Calculations on the reaction Al-N + NH3 → Al-NH2 + H-N of one molecule with one Al-N bond in amorphous AlN (at one 1.84 Å bond picked as typical, with the attacked Al bonded to 4 N, and the leaving N to 4 Al at angles of 85°, 126° and 129° to the bond, with the molecule beside it, before it reacts) with r2SCAN+rVV10 (remark: a learned potential made the glass; other bonds change too) yield a separation between the Al under attack and the departing N of 1.88 Å, a distance from the molecule-derived N to the attacked Al site of 2.01 Å, a distance of the transferred hydrogen atom from the molecule's nitrogen atom of 1.02 Å and a d(N_leaving–H_transferred) of 3.64 Å.

Calculations on the reaction Al-N + H2O → Al-OH + H-N of one molecule with one Al-N bond in a-Al3O3N (at one 1.87 Å bond picked for a low transition state, with the attacked Al bonded to 2 O and 2 N, and the leaving N to 4 Al at angles of 82°, 110° and 156° to the bond, with the molecule beside it, before it reacts) with r2SCAN+rVV10 (remark: a learned potential made the glass; other bonds change too) yield a separation between the Al under attack and the departing N of 1.94 Å, a distance from the molecule-derived O to the attacked Al site of 1.99 Å, a distance of the transferred hydrogen atom from the molecule's oxygen atom of 0.99 Å and a d(N_leaving–H_transferred) of 2.52 Å.